{"compound": "polar o-HfO2 with 6.25% of the cations replaced by Er and 1.56% of the O sites left vacant as compensation", "system": "in-plane cell vectors of the polar phase's (001) plane scaled by 0% biaxial strain, own orientation of lowest energy, one special quasi-random Hf30Er2O63 cell", "method": "HSE06 on r2SCAN+rVV10 geometries", "remark": "not checked against measurements; 4f levels left out", "theoretical band gap Eg (counting any defect levels) [eV]": 4.93}
{"compound": "orthorhombic Pca2₁ Hf0.5Zr0.5O2", "system": "-3% biaxially strained (101) film, disorder represented by a single Hf16Zr16O64 SQS, concerted polarization flip, polar and spacer layers exchanging roles", "method": "HSE06 on r2SCAN+rVV10 geometries", "theoretical band gap Eg (at the transition state) [eV]": 5.89}
{"compound": "ZrO2 (monoclinic, P21/c) with anion-site fractions of 1.56% N and 1.56% H", "system": "σ = 0, Zr32O62NH supercell", "method": "HSE06 on r2SCAN+rVV10 geometries", "remark": "not checked against measurements", "theoretical band gap Eg (counting any defect levels) [eV]": 4.90}
{"compound": "180° polarization domain wall on the (010) plane of orthorhombic ZrO2 (space group No. 29, Pca2_1)", "system": "wall model: tetragonal pattern reversed, polar layers in register (local Pbca symmetry), ε_biaxial = -3% across the polar axis", "method": "HSE06 on r2SCAN+rVV10 geometries", "remark": "not checked against measurements", "theoretical band gap Eg (with the walls, on the supercell's k-mesh) [eV]": 5.41, "VBM energy measured from the VBM of a single domain [eV]": 0.00}
{"compound": "layered hexagonal (held flat) AlN with Ca on 8.33% of the cation sites and Ti on 8.33% of the cation sites", "system": "clamped to the wurtzite phase's (0001) plane at 0% biaxial strain, one quasi-random Al40Ca4Ti4N48 cell", "method": "PBEsol", "remark": "the same calculation in HSE06 missed its lab check", "theoretical band gap Eg (counting any defect levels) [eV]": 1.00}
{"compound": "polar o-ZrO2 with 12.5% of the cations replaced by Ho and 3.12% of the O sites left vacant as compensation", "system": "0 GPa, Zr28Ho4O62 quasirandom supercell, single configuration", "method": "HSE06", "remark": "not checked against measurements; a more distorted form of the stress-free polar phase is lower; 4f levels left out", "theoretical band gap Eg (counting any defect levels) [eV]": 5.06}
{"compound": "monolayer CdCl2 on monolayer GaSe in antiparallel AbbA BaC stacking", "system": "registry given bottom first, anions in caps, strained to a shared lattice constant a", "method": "LDA", "remark": "not checked against measurements", "theoretical band gap Eg [eV]": 1.80}
{"compound": "silicon and tin co-doped HfO2, antipolar orthorhombic phase (Pbca), at 3.12% and 3.12% of cation sites, respectively", "system": "0 GPa, Hf30SiSnO64 quasirandom supercell, single configuration", "method": "HSE06 on r2SCAN+rVV10 geometries", "remark": "not checked against measurements", "theoretical band gap Eg (counting any defect levels) [eV]": 5.46}
{"compound": "layered hexagonal Al0.75Sc0.25N co-doped with 8.33 cat% Ca and 8.33 cat% Hf, held flat", "system": "0 GPa, Al28Sc12Hf4Ca4N48 quasirandom supercell, single configuration", "method": "HSE06 on r2SCAN+rVV10 geometries", "remark": "this method missed its lab check", "theoretical band gap Eg (counting any defect levels) [eV]": 2.55}
{"compound": "nonpolar orthorhombic Pbcn polymorph of HfO2 at cation fractions of 3.12% Mg and 6.25% Ta", "system": "0 GPa, Hf29Ta2MgO64 quasirandom supercell, single configuration", "method": "LDA", "remark": "not checked against measurements", "theoretical band gap Eg (counting any defect levels) [eV]": 4.19}
{"compound": "AbC BcA-stacked parallel MgCl2-on-HfS2 heterobilayer", "system": "registry given bottom first, anions in caps, strained to a shared lattice constant a", "method": "LDA", "remark": "not checked against measurements", "theoretical band gap Eg [eV]": 0.95}
{"compound": "wurtzite ZnO:Sc with 8.33% cation-site substitution and 4.17% of cation sites vacant for charge compensation", "system": "0 GPa, Zn42Sc4O48 quasirandom supercell, single configuration", "method": "LDA", "remark": "the same calculation in HSE06 missed its lab check", "theoretical band gap Eg (counting any defect levels) [eV]": 1.16}
{"compound": "FE o-phase ZrO2 (Pca2_1) containing substitutional Al (12.5% of cations, filling adjacent bc cation planes in turn) and compensating O vacancies (3.12% of O sites)", "system": "σ = 0, Zr28Al4O62 supercell", "method": "HSE06 on r2SCAN+rVV10 geometries", "remark": "not checked against measurements; the polar phase is strongly distorted", "theoretical band gap Eg (counting any defect levels) [eV]": 5.30}
{"compound": "layered hexagonal GaN co-doped with 12.5 cat% Zn and 4.17 cat% W, held flat", "system": "0 GPa, Ga40Zn6W2N48 quasirandom supercell, single configuration", "method": "r2SCAN+rVV10", "remark": "the same calculation in HSE06 missed its lab check", "theoretical band gap Eg (counting any defect levels) [eV]": 1.30}
{"compound": "antipolar orthorhombic (Pbca) Hf0.75Zr0.25O2 with Ti on 3.12% of the cation sites", "system": "stress-free, one quasi-random Hf23Zr8TiO64 cell", "method": "HSE06 on r2SCAN+rVV10 geometries", "remark": "not checked against measurements", "theoretical band gap Eg (counting any defect levels) [eV]": 4.75}
{"compound": "NaCl-type ZnO with lithium substituting for 8.33% of the cations and charge-balancing vacancies at 4.17% of the oxygen positions", "system": "0 GPa, Zn44Li4O46 quasirandom supercell, single configuration", "method": "PBEsol", "remark": "the same calculation in HSE06 missed its lab check", "theoretical band gap Eg (counting any defect levels) [eV]": 0.71}
{"compound": "antipolar orthorhombic (Pbca) Hf0.5Zr0.5O2 with Lu on 6.25% of the cation sites and compensating vacancies on 1.56% of the O sites", "system": "clamped to the polar phase's (111) plane at -2% biaxial strain, in its own lowest orientation, one quasi-random Hf15Zr15Lu2O63 cell", "method": "r2SCAN+rVV10", "remark": "not checked against measurements", "theoretical band gap Eg (counting any defect levels) [eV]": 3.76}
{"compound": "P21/c-phase Hf0.5Zr0.5O2 with 6.25% of the cation sites taken by Y and 3.12% of the anion sites taken by Cl", "system": "0 GPa, Hf15Zr15Y2O62Cl2 quasirandom supercell, single configuration", "method": "HSE06", "remark": "not checked against measurements", "theoretical band gap Eg (counting any defect levels) [eV]": 5.31}
{"compound": "polar orthorhombic (Pca21) Hf0.75Zr0.25O2 with Sr on 3.12% of the cation sites and compensating vacancies on 1.56% of the O sites", "system": "stress-free, one quasi-random Hf23Zr8SrO63 cell, uniform polarization reversal with oxygen crossing the cation planes, through Pbcm", "method": "HSE06 on r2SCAN+rVV10 geometries", "theoretical band gap Eg (at the transition state) [eV]": 4.98}
{"compound": "polar o-HfO2 with 3.12% of the cations replaced by Be and 1.56% of the O sites left vacant as compensation", "system": "+2% biaxially strained (111) film, disorder represented by a single Hf31BeO63 SQS, concerted polarization flip along the tetragonal pathway", "method": "HSE06 on r2SCAN+rVV10 geometries", "remark": "the tetragonal structure is distorted", "theoretical band gap Eg (at the transition state) [eV]": 5.84}
{"compound": "cubic (B1) AlN with 8.33% cation-site Ti and 8.33% anion-site C substitution", "system": "0 GPa, Al44Ti4C4N44 quasirandom supercell, single configuration", "method": "HSE06 on r2SCAN+rVV10 geometries", "remark": "this method missed its lab check", "theoretical band gap Eg (counting any defect levels) [eV]": 2.37}
{"compound": "halite-type AlN with antimony replacing 8.33% of the host cations", "system": "0 GPa, Al44Sb4N48 quasirandom supercell, single configuration", "method": "HSE06 on r2SCAN+rVV10 geometries", "remark": "this method missed its lab check", "theoretical band gap Eg (counting any defect levels) [eV]": 2.52}
{"compound": "6-layer stack of MoS2 in AbA BcB CaC AbA CaC BcB stacking", "system": "registry given bottom first, anions in caps", "method": "HSE06 on r2SCAN+rVV10 geometries", "remark": "not checked against measurements", "theoretical band gap Eg [eV]": 1.41}
{"compound": "Ca-Sn codoped zincblende AlN with 4.17% and 4.17% of the cations replaced, respectively", "system": "0 GPa, Al44Ca2Sn2N48 quasirandom supercell, single configuration", "method": "PBEsol", "remark": "the same calculation in HSE06 missed its lab check", "theoretical band gap Eg (counting any defect levels) [eV]": 1.96}